Task: estimate the HSE06 result for Cl on O's site in amorphous Ga-Zn oxide (Ga:Zn = 5:1) (at an O site originally bonded to Ga at 1.85 Å, Ga at 1.85 Å, Ga at 1.89 Å) (remark: a learned potential made the glass; not checked against measurements; one site in one model; a lower form of another sort isn't counted).
Answer: Fermi level, counted upwards from the conduction band minimum, at which the ion takes two electrons and parts into a neutral O vacancy and a distant ion (charge +1) -0.60 eV

Q: What does HSE06 give for substitutional Cl on the O site in amorphous In-Ga-O (In:Ga = 1:5) (at an O site with original Ga–O bond lengths of 1.83, 1.95 and 1.95 Å) (remark: a learned potential made the glass; not checked against measurements; one site in one model; includes a lasting rearrangement of the glass)?
A: The Fermi level, counted upwards from the conduction band minimum, at which the ion takes two electrons and parts into a neutral O vacancy and a distant ion (charge +1) is 1.04 eV.

Task: estimate the HISS result for substitutional F on the O site in amorphous In-Ga-O (In:Ga = 1:1) (O site, d(Ga–O) = 1.88, 1.93 Å and d(In–O) = 2.17 Å in the defect-free cell) (remark: a learned potential made the glass; not checked against measurements; one site in one model; includes a lasting rearrangement of the glass).
Answer: Fermi level, counted upwards from the conduction band minimum, at which the ion takes two electrons and parts into a neutral O vacancy and a distant ion (charge +1) 0.58 eV

Q: What does HSE06 (relaxed in HSE06) give for one F atom replacing one O atom in amorphous In-Ga-Zn oxide (In:Ga:Zn atomic ratio 2:3:1) (O site, d(Ga–O) = 1.85, 2.02 Å and d(In–O) = 2.09 Å in the defect-free cell) (remark: a learned potential made the glass; not checked against measurements; one site in one model)?
A: The Fermi level, counted upwards from the conduction band minimum, at which the ion takes two electrons and parts into a neutral O vacancy and a distant ion (charge +1) is 0.45 eV.

Q: What does HSE06 give for F on O's site in amorphous In-Ga-Zn oxide (In:Ga:Zn = 2:1:1) (at an O site originally bonded to In at 2.10 Å, In at 2.17 Å, In at 2.19 Å, In at 2.38 Å) (remark: a learned potential made the glass; not checked against measurements; one site in one model)?
A: The Fermi level, counted upwards from the conduction band minimum, at which the ion takes two electrons and parts into a neutral O vacancy and a distant ion (charge +1) is 0.57 eV.

Task: estimate the r2SCAN result for one Cl atom replacing one O atom in amorphous In-Ga-Zn oxide (In:Ga:Zn atomic ratio 1:1:2) (O site originally coordinated by Zn (1.97 Å) and three In (2.12, 2.17 and 2.30 Å)) (remark: a learned potential made the glass; not checked against measurements; one site in one model; includes a lasting rearrangement of the glass).
Answer: Fermi level, counted upwards from the conduction band minimum, at which the ion takes two electrons and parts into a neutral O vacancy and a distant ion (charge +1) 0.39 eV

Q: What does DD-PBE0 give for F on O's site in amorphous In-Zn oxide (In:Zn = 1:1) (at an O site originally bonded to Zn at 1.95 Å, In at 2.05 Å, In at 2.11 Å) (remark: a learned potential made the glass; not checked against measurements; one site in one model; includes a lasting rearrangement of the glass)?
A: The Fermi level, counted upwards from the conduction band minimum, at which the ion takes two electrons and parts into a neutral O vacancy and a distant ion (charge +1) is 0.50 eV.

Q: What does HSE06 give for substitutional F on the O site in amorphous In-Zn-O (In:Zn = 1:2) (O site originally coordinated by two Zn at 1.95 and 1.98 Å and two In at 2.17 and 2.28 Å) (remark: a learned potential made the glass; not checked against measurements; one site in one model; may include the glass's own relaxation)?
A: The Fermi level, counted upwards from the conduction band minimum, at which the ion takes two electrons and parts into a neutral O vacancy and a distant ion (charge +1) is 0.93 eV.